First-principles data

We ran rev-vdW-DF2 on the conversion of surface-bound N(CH3)2 and H2O into surface-bound HN(CH3)2 and OH on Mo(110) and found that its O-H separation at the saddle point for the dissociating bond is 0.99 Å, its r(N···H) of the newly forming bond in the transition structure is 2.20 Å, its magnitude of the imaginary frequency at the transition state in the rigid-slab approximation is 96 cm^-1, its transition-state net Bader charge of the adsorbate is -0.52 e and its ΔZPE‡ (forward) is 0.00 eV.
We ran r²SCAN on N diffusing interstitially in Hf (space group P6_3/mmc) (rate-limiting transition state for 3D diffusion, N adjacent to 3 Hf) and found that its shortest N-Hf interatomic distance is 1.99 Å, its distance from N to the nearest ideal Hf lattice site is 1.78 Å and its N jump distance is 2.23 Å.
When TiCl4 + CH3 → TiCl3 + CH3Cl (abstraction, gas phase) is calculated with PW6B95-D3(BJ)//ωB97X-D3(BJ) (remark: the same calculation in ωB97M-V missed its lab check on activation energies), the enthalpic barrier at 298 K from infinitely separated reactants along the doublet reaction path is 28.2 kJ/mol.
When the reaction O-HfI3* + H2S → O-HfI2(SH)* + HI (co-reactant's ligand exchange; following O-H* + HfI4 → O-HfI3* + HI; the grafted Hf is bonded to one O and one OH of the surface) on α-cristobalite SiO2(101) with 4.9 single silanols per nm² (1.63 nm² cell) is calculated with transition-state theory on r2SCAN+rVV10 (remark: this method missed its lab check on barriers; the products lie above the transition state), the log₁₀ of the first-order rate constant for reaction from the adsorbed state, in s⁻¹, at 300 °C is 3.9 and the log₁₀ of the first-order rate constant for reaction from the adsorbed state, in s⁻¹, at 400 °C is 5.0.
We ran PBEsol on r2SCAN geometries on Fe solute atom at an In lattice site near the I2 SF on (0001) of InN (space group P6_3mc) (q = 0) (remark: not checked against measurements) and found that its segregation energy at the site closest to the fault plane (negative = bound) is 0.004 eV and its segregation energy at the lowest-energy site near the fault (negative = bound) is -0.015 eV.
We ran scalar-relativistic PBE0 on the isolated neutral Tc–Lu diatomic system (collision treated classically, repulsive wall only, lowest state found, as a function of relative translational energy) (remark: not checked against measurements) and found that its transport cross section at 100 eV is 4.59 Å², its transport cross section at 300 eV is 3.11 Å², its transport cross section at 1000 eV is 1.86 Å² and its transport cross section at 3000 eV is 1.05 Å².
We ran r²SCAN on interstitial O segregated to the RuAl(110)/TiN(111) interface with Ti termination of the TiN (interfacial solute density of one atom per 1.64 nm², 13:21 surface cells in coincidence at 11.3°, TiN side strained by 1.7% and -1.2%) (remark: not checked against measurements; an idealized interface, with no sites tried inside the TiN; the conductor would break within itself first) and found that its E_seg,FS (interstitial site in bulk RuAl, solute on the RuAl fracture surface, negative if favourable) is -2.24 eV.
We ran LAK on r2SCAN geometries on an In atom (neighbours O at 2.08, 2.12, 2.17, 2.21 and 2.42 Å; nearest metal In at 3.18 Å; 2.01 Å from the defect) at an O vacancy (charge +1; the missing O was bonded to 2 In and 1 Ga; nearest metals Ga at 1.9 Å, In at 2.0 Å, In at 2.7 Å, In at 3.3 Å and In at 3.5 Å) in In-Ga-O in the amorphous phase (In:Ga at. ratio 2:1) (remark: a learned potential made the glass; it may ionize in a larger cell; this form is never the stable one in HSE06) and found that its s-orbital spin population in the atom's PAW sphere is 0.032 electrons, its p-orbital spin population in the atom's PAW sphere is 0.034 electrons and its d spin density integrated over the atom's PAW sphere is 0.009 electrons.
We ran HSE06 on r2SCAN geometries on an O atom (bonded to 4 Zn; 2.65 Å from the defect) at interstitial H (charge +1; as a hydroxyl; nearest metals Zn at 2.5 Å, Zn at 2.5 Å, Zn at 2.6 Å, Zn at 2.7 Å and Zn at 2.8 Å) in amorphous In-Zn oxide (In:Zn = 1:5) (remark: such values missed their lab check; a learned potential made the glass; includes a lasting rearrangement of the glass) and found that its C_Q(¹⁷O) is -1.82 MHz.
When a full inhibitor layer of butylphosphonic acid (bound by BuPO3H2 → PC4H10O3* + ½ H2) on clean Cu(111) surface (A = 1.48 nm², θ = 5.4 molecules nm⁻²) is calculated with r2SCAN+rVV10, the maximum gap diameter in the layer after loss of its most weakly bound molecule is 1.6 Å, the fraction of the surface shadowed by the molecules' van der Waals spheres is 1, the largest pinhole diameter is 0.0 Å and the average layer height above the surface, taken at the molecules' uppermost atoms is 8.6 Å.
We ran B2GP-PLYP-D3(BJ)//ωB97X-D3(BJ) on the gas-phase dissociation SnCl4(NHMe2) → SnCl3(NHMe2) + Cl (remark: not checked against measurements) and found that its energy required to break the bond at T = 0 K is 3.31 eV.
We ran HSE on Cr on a lattice site in Ge (net magnetization 3 μB (q = -1), 4 μB (q = -2)) (remark: this level is far from its measurements) and found that its double acceptor level (−/2−) above Ev is 0.76 eV and its double acceptor level (−/2−) below Ec is 0.04 eV. Experimentally, Ge (Fd-3m) has a defect level above the valence band of 0.088 eV (single crystal, for Cr, substitutional, acceptor -/2-, apparent activation energy, DLTS) and a defect level below the conduction band of 0.364 eV (single crystal, for Cr, substitutional, acceptor 2-/3-, apparent activation energy, DLTS).
When a Si atom (bonded to 3 C and Cl) of gaseous chlorotrimethylsilane (SiMe3Cl) (free molecule) is calculated with PBEsol ΔSCF on r2SCAN+rVV10 geometries, the Si 2p3/2 BE (vs. E_vac, one-point calibration to experiment) is 106.90 eV and the Si 2p3/2 XPS peak shift in binding energy, referenced to Si with 4 bonded H neighbours in SiH4 vapour is -0.20 eV.
When a single Ir adatom at an A step (with a square microfacet), with Zn in every second site of its edge, of Ir(111) is calculated with transition-state theory on PBEsol with r2SCAN+rVV10's prefactor (remark: the same calculation in r2SCAN+rVV10 missed its lab check on barriers; the adatom is metastable, as it's lower once it enters or rearranges the surface; the added element's arrangement is assumed), the edge-diffusion jump rate per path along the base of the step at 25 °C is 1.4e-12 s⁻¹, the edge-diffusion jump rate per path along the base of the step at 100 °C is 1.2e-07 s⁻¹, the edge-diffusion jump rate per path along the base of the step at 250 °C is 0.049 s⁻¹ and the edge-diffusion jump rate per path along the base of the step at 400 °C is 63 s⁻¹.
We ran ωB97M-V/SMD//B3LYP-D4 on the third intermediate in the aqueous cleavage of the Si-Ge bond of Si(GeH3)2(OH)-GeH3 (a cluster model of SiGe) by water (3 further explicit waters, in pure water, associative path; at this point: with the bond broken and a new group on the center) and found that its partial charge on the central Si from IAO population analysis is 1.13 e and its IAO partial charge of the leaving germanium atom is -0.29 e.
When substitutional Cr on the In site in bixbyite In2O3 (space group Ia-3) (charge 0, spin 3/2, on the In site with 6 O at a mean 2.18 Å, about S6 symmetry, nucleus: O with 1 Cr at 2.05 Å and 3 In at 2.16 to 2.23 Å, 2.05 Å from the atom with the most spin, mean of 6 alike) is calculated with HSE, the p-orbital spin population in the atom's PAW sphere is -0.015 electrons.